Simulation summary

At the r²SCAN+SOC level, PbCdO₃ (Pnma, #62) (remark: The undoped crystal's own electrons and holes change the coefficient by 10 μV/K or more up to 10¹⁹ per cm³ at 300 K, up to 10²⁰ at 600 K and up to 10²¹ at 900 K, and the second set's often at heavier doping and lower temperature too. Those values, of which some even have their sign reversed, hang on the gap, and on giving electrons and holes the same relaxation time. r2SCAN usually makes a gap too narrow. HSE06 gives these bands a gap of 0.80 eV) shows an intrinsic electrical conductivity in the c direction divided by the relaxation time at 300 K of 0.14 ×10¹⁸ per Ω m s, an intrinsic electrical conductivity in the c direction divided by the relaxation time at 600 K of 1.8 ×10¹⁸ per Ω m s and an intrinsic electrical conductivity in the c direction divided by the relaxation time at 900 K of 4.6 ×10¹⁸ per Ω m s.

According to HSE06+SOC, electrons as charge carriers in beta-BaP₂O₆ has a S at carrier concentration 1e+18 cm⁻³ and T = 600 K of -489 μV K⁻¹, a S at carrier concentration 1e+19 cm⁻³ and T = 600 K of -294 μV K⁻¹ and a S at carrier concentration 1e+20 cm⁻³ and T = 600 K of -122 μV K⁻¹.

According to HSE06+SOC, positive charge carriers (holes) in BiTaO₄ (I4₁/a, #88) has a highest power factor normalised by the relaxation time at 300 K of 19 ×10¹⁰ W/(m K² s), a highest power factor normalised by the relaxation time at 600 K of 40 ×10¹⁰ W/(m K² s) and a highest power factor normalised by the relaxation time at 900 K of 59 ×10¹⁰ W/(m K² s).

According to r²SCAN+SOC, electrons as charge carriers in Zn(NO₃)₂ (R3̄, #148) (remark: The electrons are so heavy that they may hop rather than move in bands, which the calculation assumes) has a highest power factor normalised by the relaxation time at 300 K of 6.3 ×10¹⁰ W/(m K² s), a highest power factor normalised by the relaxation time at 600 K of 7.5 ×10¹⁰ W/(m K² s) and a highest power factor normalised by the relaxation time at 900 K of 8.1 ×10¹⁰ W/(m K² s).

At the r²SCAN+U level, LiSrNiF₆ (P3̄1c, #163) shows a ΔHf of -3.0 eV per atom.

At the HSE06+SOC level, positive charge carriers (holes) in Cu₂MoS₄ (P4̄2m, #111) shows a S at carrier concentration 1e+18 cm⁻³ and T = 600 K of 697 μV K⁻¹, a S at carrier concentration 1e+19 cm⁻³ and T = 600 K of 499 μV K⁻¹, a S at carrier concentration 1e+20 cm⁻³ and T = 600 K of 306 μV K⁻¹ and a S at carrier concentration 1e+21 cm⁻³ and T = 600 K of 139 μV K⁻¹.

According to r2SCAN meta-GGA, CsPaF₆ (R3̄, #148) has a vibrational contribution to the free energy at 50 K of 37 meV atom⁻¹, a vibrational contribution to the free energy at 100 K of 31 meV atom⁻¹, a vibrational contribution to the free energy at 200 K of 8 meV atom⁻¹, a vibrational contribution to the free energy at 298 K of -25 meV atom⁻¹, a vibrational contribution to the free energy at 600 K of -167 meV atom⁻¹ and a vibrational contribution to the free energy at 1000 K of -414 meV atom⁻¹.

According to r²SCAN+U, Ni₃CoF₈ (C222, #21) has a root mean square displacement (RMSD) of F along the crystallographic a axis at 298 K of 0.107 Å, a b-axis RMS displacement of F at 298 K of 0.101 Å and a root mean square atomic displacement (F, ∥ c, 298 K) of 0.103 Å.

At the r²SCAN+U level, MoO(SO₄) (P1̄, #2) shows an average second-order on-site IFC of Mo atoms of 451 N/m, an average second-order on-site IFC of S atoms of 1214 N/m and an average second-order on-site IFC of O atoms of 347 N/m.

At the PBEsol+SOC level, ThGeSe (I4/mmm) shows a plasma energy ħω_p along a of 4.9 eV and a c-axis plasma frequency of 1.3 eV.

According to r²SCAN and r²SCAN+rVV10, Mg₅Te₄S (P3m1, #156) has a highest polar LO phonon frequency of 389 cm^-1.

At the r2SCAN meta-GGA level, garnet Li₃Nd₃W₂O₁₂ shows an average second-order on-site IFC of Li atoms of 92 N/m, an average second-order on-site IFC of Nd atoms of 210 N/m, an average second-order on-site IFC of W atoms of 587 N/m and an average second-order on-site IFC of O atoms of 213 N/m.

According to r2SCAN meta-GGA, RuIn₃ (P4₂/mnm, #136) has a specific heat capacity at constant volume cV (T = 298 K) of 0.215 kJ/(kg K).

According to r2SCAN meta-GGA, In₂O₃ (Pbca, #61) has a first moment of the normalized indium partial phonon density of states of 173 cm^-1 and a first moment of the normalized oxygen partial phonon density of states of 426 cm^-1.

At the r²SCAN+rVV10 level, MgGeO3 (P21/m) (at 600 K) shows an a-axis κph within one 100 nm crystallite of 5.7 W/mK, an intragrain lattice thermal conductivity along b for a grain size of 100 nm of 14 W/mK and a lattice contribution to the thermal conductivity along c within one grain of size 100 nm of 2.4 W/mK.

At the r²SCAN+rVV10 level, BaY₂S₄ (Pnma, #62) shows a highest phonon frequency ω_max of 349 cm^-1, a highest zone-centre LO frequency of 349 cm^-1, an arithmetic mean of the phonon frequencies of 183 cm^-1, a Debye temperature from the mean phonon frequency of 350 K, a width of the widest forbidden frequency range between phonon bands of 0 cm^-1 and a zero-point energy correction of 34.0 meV atom⁻¹.